Computed values

| Compound | Functional | Remark | Valence offset (film less substrate) [eV] | Conduction offset (film less substrate) [eV] |
|---|---|---|---|---|
| R-3m YOF(0001) on I41/amd LuPO4(100) | r²SCAN+rVV10 with HSE06 band edges | - | 0.359 | -1.27 |
| titanium dioxide (112) (I4$_1$/amd)/tetragonal zirconia(100) heterointerface, fit 2 | r²SCAN+rVV10 with HSE06 band edges | - | -0.0983 | -2.20 |
| orthorhombic magnesium silicon nitride (010)/cubic gallium phosphide (110) heterointerface | r²SCAN+rVV10 with HSE06 band edges | - | -1.69 | 1.68 |
| cubic potassium fluoride (100)/cubic aluminum arsenide (100) heterointerface | r²SCAN+rVV10 with HSE06 band edges | - | -3.73 | 2.69 |
| orthorhombic strontium zirconate (001)/orthorhombic Bi$_2$Al$_4$O$_9$(100) heterointerface | r²SCAN+rVV10 with HSE06 band edges | - | -0.267 | 1.18 |
| tetragonal tin dioxide (100)/monoclinic lead sesquioxide (100) heterointerface | r²SCAN+rVV10 with HSE06 band edges | - | -1.24 | -0.371 |
| trigonal beryllium fluoride (10-10)/orthorhombic beryllium silicon nitride (010) heterointerface | r²SCAN+rVV10 with HSE06 band edges | - | -4.29 | 0.275 |
| orthorhombic AlGaN$_2$(100) [wurtzite (11-20)]/rhombohedral zinc hexafluorostannate (01-12) heterointerface | r²SCAN+rVV10 with HSE06 band edges | - | 2.58 | 0.643 |
| R-3m Cs2O(0001) on I4/mmm Sr4As2O(101), fit 2 | r²SCAN+rVV10 with HSE06 band edges | - | -0.850 | -0.331 |
| cubic potassium bromide (110)/orthorhombic BaSiN$_2$(010) heterointerface, fit 2 | r²SCAN+rVV10 with HSE06 band edges | - | -3.50 | -2.12 |
| Fm-3m Li2O(111) on Pbam Ca2SnO4(010) | r²SCAN+rVV10 with HSE06 band edges | - | 1.03 | 3.22 |
| orthorhombic gadolinium scandate (110)/4H silicon carbide (11-20) heterointerface | r²SCAN+rVV10 with HSE06 band edges | 4f levels left out | -2.69 | 0.456 |
| cubic lithium chloride (100)/orthorhombic copper antimony disulfide (001) heterointerface | r²SCAN+rVV10 with HSE06 band edges | - | -2.48 | 3.77 |
| cubic potassium hexachlorostannate (111)/hexagonal molybdenum ditelluride (0001) heterointerface | r²SCAN+rVV10 with HSE06 band edges | - | -2.82 | -0.337 |
| P63mc ZnO(10-10) on P42/mnm ZnF2(110) | r²SCAN+rVV10 with HSE06 band edges | - | 2.26 | -1.37 |
| orthorhombic calcium bromide (110)/tin selenide (100) (Pnma) heterointerface | r²SCAN+rVV10 with HSE06 band edges | - | -3.63 | 1.27 |
| Pnma CaSc2O4(100) on P63mc Al4SiC4(10-10) | r²SCAN+rVV10 with HSE06 band edges | - | -2.45 | 0.815 |
| cubic calcium fluoride (111)/hexagonal InGaO$_3$(0001) heterointerface | r²SCAN+rVV10 with HSE06 band edges | - | -2.84 | 3.36 |
| trigonal magnesium chloride (0001)/tetragonal HgCdTe$_2$(100) [zincblende (110)] heterointerface | r²SCAN+rVV10 with HSE06 band edges | - | -3.76 | 2.81 |
| tetragonal lithium hydroxide (001)/cubic zinc selenide (100) heterointerface | r²SCAN+rVV10 with HSE06 band edges | - | -2.46 | 1.39 |
| Fm-3m BaO(100) on F-43m BN(100) | r²SCAN+rVV10 with HSE06 band edges | - | -1.29 | -3.86 |
| cubic calcium telluride (100)/tetragonal silver indium selenide (101) heterointerface | r²SCAN+rVV10 with HSE06 band edges | - | 0.183 | 1.32 |
| trigonal zirconium disulfide (0001)/orthorhombic calcium orthostannate (010) heterointerface | r²SCAN+rVV10 with HSE06 band edges | - | 2.17 | -0.635 |
| rhombohedral gallium fluoride (01-12)/rhombohedral tellurium trioxide (01-12) heterointerface, fit 2 | r²SCAN+rVV10 with HSE06 band edges | - | -1.75 | 2.87 |
| P42/mnm SnO2(100) on P42/mnm CoF2(100) | r²SCAN+rVV10 with HSE06 band edges | - | -1.08 | -3.20 |
| tetragonal tungsten trioxide (001)/cubic hafnium oxide (110) heterointerface | r²SCAN+rVV10 with HSE06 band edges | - | -1.48 | -5.25 |
| cubic barium fluoride (110)/cubic indium phosphide (110) heterointerface | r²SCAN+rVV10 with HSE06 band edges | - | -5.31 | 2.14 |
| orthorhombic molybdenum trioxide (100)/tetragonal tungsten trioxide (001) heterointerface | r²SCAN+rVV10 with HSE06 band edges | - | -0.789 | 0.750 |
| cubic potassium fluoride (100)/orthorhombic rubidium trisulfide (010) heterointerface | r²SCAN+rVV10 with HSE06 band edges | - | -4.56 | 1.44 |
| P63mc AlN(11-20) on Pcca BiGaO3(010) | r²SCAN+rVV10 with HSE06 band edges | - | 0.556 | 3.26 |
| tetragonal calcium tungstate (001)/monoclinic hafnium trisulfide (001) heterointerface | r²SCAN+rVV10 with HSE06 band edges | - | -1.80 | 1.84 |
| P3221 SiO2(01-11) on I4/mmm Ca4P2O(001) | r²SCAN+rVV10 with HSE06 band edges | - | -4.57 | 1.25 |